DFT results

Q: What does DFT-PBEsol give for alpha-caesium chloride in Pm-3m, No. 221 (ε_biax = +1.5% in the (111) plane, all other strains zero)?
A: The energy difference ΔE with respect to the unstrained lattice is 1.624 meV/atom and the mean in-plane normal stress in the tension-positive convention is 0.583 GPa.

Task: estimate the DFT (r2SCAN) result for In2ScY3N6 in Pmmm, No. 47 (ε_biax = +3% in the (001) plane, all other strains zero) (remark: doubtful).
Answer: energy difference ΔE with respect to the unstrained lattice 29.45 meV/atom

Q: What does rigid-ion Morse (force field) give for ZnMg5O6 in C2/m, No. 12 (+4.5% shear, axes [001] and [010])?
A: The energy difference ΔE with respect to the unstrained lattice is 5.743 meV/atom and the τ_shear is 4.356 GPa.

Task: estimate the PBE+D4 result for KLiSe in P4/nmm (+0.8% uniaxial strain along [100]).
Answer: energy difference ΔE with respect to the unstrained lattice 0.214 meV/atom and uniaxial stress σ (positive in tension) 0.354 GPa

Q: What does DFT-PBE give for LiAg3Cl4 in C2/m (+1.5% biaxial strain in the (001) plane)?
A: The energy difference ΔE with respect to the unstrained lattice is 0.719 meV/atom and the mean in-plane normal stress in the tension-positive convention is 0.549 GPa.

Task: estimate the SevenNet-l3i5 (machine-learned potential) result for Hf2SrPbO6 in Pmm2, No. 25 (+1.5% shear, axes [010] and [100]).
Answer: energy difference ΔE with respect to the unstrained lattice 0.764 meV/atom and τ_shear 1.131 GPa

Q: What does PET-OMat-S (machine-learned potential) give for Mo4Ta3Ti in Cmm2, No. 35 (biaxial ε∥ = -0.5%, (010) plane)?
A: The energy difference ΔE with respect to the unstrained lattice is 0.664 meV/atom and the mean in-plane normal stress in the tension-positive convention is -1.329 GPa.

Task: estimate the PET-OMat-S (machine-learned potential) result for PdCo2 in P-3m1, No. 164 (uniaxial strain ∥ [0001]: +1.5%).
Answer: energy difference ΔE with respect to the unstrained lattice 2.532 meV/atom and uniaxial stress σ (positive in tension) 4.235 GPa

Task: estimate the DFT (r2SCAN) result for rock-salt YN in Fm-3m (+1.6% biaxial strain in the (001) plane).
Answer: energy difference ΔE with respect to the unstrained lattice 7.981 meV/atom and mean in-plane normal stress in the tension-positive convention 5.457 GPa

Q: What does SevenNet-l3i5 (machine-learned potential) give for AlNiCo in I4mm, No. 107 (uniaxial strain ∥ [110]: +1.5%) (remark: doubtful: it relaxed to a cell whose proportions differ from the given one's by over 8%)?
A: The energy difference ΔE with respect to the unstrained lattice is 1.137 meV/atom and the uniaxial stress σ (positive in tension) is 2.061 GPa.

Q: What does PET-OMat-S (machine-learned potential) give for ordered Ta1.5Nb1.5CN2 in Pm, No. 6 (biaxial ε∥ = -1.5%, (010) plane)?
A: The energy difference ΔE with respect to the unstrained lattice is 10.40 meV/atom and the mean in-plane normal stress in the tension-positive convention is -9.436 GPa.

Task: estimate the rigid-ion Morse (force field) result for Zn2ZrTiO6 in C2/m (-2% biaxial strain in the (001) plane).
Answer: energy difference ΔE with respect to the unstrained lattice 8.152 meV/atom and mean in-plane normal stress in the tension-positive convention -5.252 GPa

Q: What does r2SCAN+D3(BJ) give for ordered Ga0.75Al0.25Sb in R3m, No. 160 (+2% strain along [0001], no Poisson relaxation)?
A: The energy difference ΔE with respect to the unstrained lattice is 3.772 meV/atom and the uniaxial stress σ (positive in tension) is 2.201 GPa.

Q: What does rigid-ion Morse (force field) give for Ti2ZrSr3O9 in P-3m1, No. 164 (biaxial ε∥ = -1.5%, (11-20) plane)?
A: The energy difference ΔE with respect to the unstrained lattice is 6.110 meV/atom and the mean in-plane normal stress in the tension-positive convention is -5.210 GPa.

Task: estimate the CHGNet 0.3.0 (machine-learned potential) result for Ir6WNb in P-6m2, No. 187 (+2% strain along [0001], no Poisson relaxation).
Answer: energy difference ΔE with respect to the unstrained lattice 6.791 meV/atom and uniaxial stress σ (positive in tension) 7.067 GPa

Task: estimate the DFT-PBEsol result for NbTa2Si6 in C222, No. 21 (ε_biax = +2% in the (001) plane, all other strains zero).
Answer: energy difference ΔE with respect to the unstrained lattice 15.43 meV/atom and mean in-plane normal stress in the tension-positive convention 8.348 GPa

Q: What does PET-OMat-S (machine-learned potential) give for Fe5Mn in P2/m, No. 10 (biaxial ε∥ = +0.5%, (010) plane)?
A: The energy difference ΔE with respect to the unstrained lattice is 0.534 meV/atom and the mean in-plane normal stress in the tension-positive convention is 1.507 GPa.

Q: What does rev-vdW-DF2 give for Ru2LaKO6 in Amm2, No. 38 (ε_biax = +4.5% in the (001) plane, all other strains zero)?
A: The energy difference ΔE with respect to the unstrained lattice is 62.33 meV/atom and the mean in-plane normal stress in the tension-positive convention is 16.02 GPa.

Q: What does GFN1-xTB (tight binding) give for Sn3SiGe4 in Amm2 (+1.6% uniaxial strain along [001])?
A: The energy difference ΔE with respect to the unstrained lattice is 0.884 meV/atom and the uniaxial stress σ (positive in tension) is 0.655 GPa.

Task: estimate the MACE-MPA-0 (machine-learned potential) result for Ti2SO in Imm2, No. 44 (+2% strain along [100], no Poisson relaxation).
Answer: energy difference ΔE with respect to the unstrained lattice 4.072 meV/atom and uniaxial stress σ (positive in tension) 4.743 GPa

Q: What does PET-OMat-S (machine-learned potential) give for ordered Ga1.5Al0.5O3 in R3, No. 146 (ε_biax = +4.5% in the (0001) plane, all other strains zero)?
A: The energy difference ΔE with respect to the unstrained lattice is 57.64 meV/atom and the mean in-plane normal stress in the tension-positive convention is 19.12 GPa.

Task: estimate the DFT-PBE result for Ag8SnSe6 in Pmn21 (+1.8% shear strain between [010] and [001]).
Answer: energy difference ΔE with respect to the unstrained lattice 0.181 meV/atom and τ_shear 0.145 GPa

Task: estimate the DFT-PBEsol result for marcasite-type OsP2 in Pnnm (+2% uniaxial strain along [100]).
Answer: energy difference ΔE with respect to the unstrained lattice 6.291 meV/atom and uniaxial stress σ (positive in tension) 6.984 GPa

Task: estimate the PET-MAD-S 1.6 (machine-learned potential) result for 3R-copper indium oxide (ε_biax = +1.6% in the (10-10) plane, all other strains zero).
Answer: energy difference ΔE with respect to the unstrained lattice 7.450 meV/atom and mean in-plane normal stress in the tension-positive convention 5.280 GPa